DFT results

crystal	space group	system	theory	remark	mean electron effective mass [electron masses]
hafnium platinum sulfide (HfPtS4)	P2/m, #10	-3.6% isotropic strain within the (100) plane	r2SCAN+rVV10	doubtful	0.43
tungsten molybdenum oxide (W3MoO12)	P4, #75	-	PBE+U	-	0.28